DFT results

r2SCAN meta-GGA run on La2Ni12Si7 (P-6) finished: Si 3p electron count per atom (filled states) = 3.1, EF-referenced center of mass of the occupied Si 3p partial DOS = -4.04 eV
r2SCAN+rVV10 run on C21H34O4SSi (P1) finished: O 2p electron count per atom (filled states) = 4.8, mean energy of the filled oxygen 2p states measured from the valence band edge = -3.13 eV, S 3p electron count per atom (filled states) = 1.7, mean energy of the filled sulfur 3p states measured from the valence band edge = -6.77 eV
r2SCAN+rVV10 run on Rb3MgCd2Br9 (P-3m1) finished: Rb 4p electron count per atom (filled states) = 6.0, mean energy of the filled rubidium 4p states measured from the valence band edge = -9.38 eV, Cd 4d electron count per atom (filled states) = 10, mean energy of the filled cadmium 4d states measured from the valence band edge = -7.34 eV, Br 4p electron count per atom (filled states) = 5.7, mean energy of the filled bromine 4p states measured from the valence band edge = -1.30 eV
r2SCAN meta-GGA run on Ba2Ir2Sn (C2/c) finished: Sn 5p electron count per atom (filled states) = 3.2, EF-referenced center of mass of the occupied Sn 5p partial DOS = -2.71 eV
r2SCAN meta-GGA run on Y2CoRuZn (Imm2) finished: Y 4d electron count per atom (filled states) = 2.2, EF-referenced center of mass of the occupied Y 4d partial DOS = -2.15 eV, Co 3d electron count per atom (filled states) = 7.8, EF-referenced center of mass of the occupied Co 3d partial DOS = -2.14 eV, Ru 4d electron count per atom (filled states) = 7.6, EF-referenced center of mass of the occupied Ru 4d partial DOS = -2.07 eV
r2SCAN meta-GGA run on Sc2CoAs2 (P63/mmc) finished: Sc 3d electron count per atom (filled states) = 1.9, EF-referenced center of mass of the occupied Sc 3d partial DOS = -2.61 eV, Co 3d electron count per atom (filled states) = 7.9, EF-referenced center of mass of the occupied Co 3d partial DOS = -1.99 eV, As 4s electron count per atom (filled states) = 1.6, EF-referenced center of mass of the occupied As 4s partial DOS = -11.53 eV
r2SCAN meta-GGA run on Ca2Rh4ZnSn3 (P-4m2) finished: Sn 5p electron count per atom (filled states) = 2.9, EF-referenced center of mass of the occupied Sn 5p partial DOS = -3.18 eV
r2SCAN meta-GGA run on La2TiIr4Si3 (P-4m2) finished: La 5d electron count per atom (filled states) = 2.2, EF-referenced center of mass of the occupied La 5d partial DOS = -2.91 eV, La 4f electron count per atom (filled states) = 0.2, EF-referenced center of mass of the occupied La 4f partial DOS = -2.26 eV, Ti 3d electron count per atom (filled states) = 2.8, EF-referenced center of mass of the occupied Ti 3d partial DOS = -2.42 eV